DFT results

| Formula | Space group | Case | Method | Result |
|---|---|---|---|---|
| NiAl2 | I4/mmm | Si-for-Al substitution (10-fold site), 1 of 20 replaced | PBEsol+DMFT | maximum long-time d-shell magnetic moment in the paramagnetic phase 0.035 μB; max. instantaneous d moment 0.938 μB |
| Ba2CdP2 | Cmc21 | - | r2SCAN | ΔHf -1.1 eV per atom |